- Sn2Te5 [C2/m, no. 12]: DFT-HSE06 calculated E_gap 0.39 eV
- AsSe2 [C2, no. 5]: an optimally tuned hybrid with spin-orbit coupling calculated E_gap 1.92 eV